compound	space group	functional	magnetic moment [μB per atom]
ZrFe5O3	No. 157	PBEsol	1.6